DFT results

1. β-Si3N4, magnesium-for-silicon substitution (MgSi), charge 0, Cs symmetry, local vibrational mode: the 3rd highest of 6, mostly of atoms other than the defect's Mg, in a phonon gap: r²SCAN (remark: its lab check passed, but had no case like this; a nearby empty level may soften the modes too much) harmonic isotopic frequency shift on replacing ²⁴Mg with ²⁶Mg at the defect's Mg site -1.6 cm⁻¹, harmonic ¹⁴N → ¹⁵N isotope shift for an N atom 1.92 Å from the defect Mg atom -16.3 cm⁻¹
2. quartz (SiO2) in P3_221, complex of a fluorine-for-oxygen substitution and a vacancy on the silicon sublattice (FO–VSi), charge 0, C1 symmetry, local vibrational mode: the 2nd highest of 2, mainly a stretch of Si-F, in a phonon gap: r²SCAN (remark: its lab check passed, but had no case like this) isotopic shift Δν in the harmonic approximation (³⁰Si relative to ²⁸Si at a site 1.57 Å from the F of the defect) -13.5 cm⁻¹